First-principles data

HSE06 gives the vacancy–Nb complex (Vac_{O}–Nb_{Hf}) in monoclinic HfO2 [P21/c] (charge -1, spin 1, on the O site with 4 Hf at a mean 2.20 Å, about C1 symmetry, nucleus: Hf with 6 O at 2.07 to 2.20 Å, 3.27 Å from the atom with the most spin) (remark: hardly checked against measurements for such a metal; the isotropic part lacks core polarization) an isotropic component of the ¹⁷⁷Hf hyperfine tensor of -10.3 MHz and a ¹⁷⁷Hf dipolar HFC A_dip (A∥ = A_iso + 2A_dip) of 1.15 MHz.